{"compound": "hydroxylated rutile SnO₂(110) (OH_t 4.7 nm⁻², OH_br 4.7 nm⁻²)", "system": "surface Sn atom (bonded to 5 O, and to O of the adsorbate; 1.9 Å below the adsorbate-free surface's top heavy atom) beside the adsorbed product of the step OH* + HCOOH → O2CH* + H2O, coverage 0.78 per nm²", "method": "r2SCAN ΔSCF on r2SCAN+rVV10 geometries", "remark": "its lab check passed, but had no case like this; the product may have lower forms", "ΔEB(Sn 3d5/2) relative to the substrate line [eV]": 0.28, "Sn 3d5/2 core-level shift excluding final-state screening, relative to the same line of the substrate [eV]": 0.14, "screening component of the substrate-referenced tin 3d5/2 binding-energy shift [eV]": 0.14}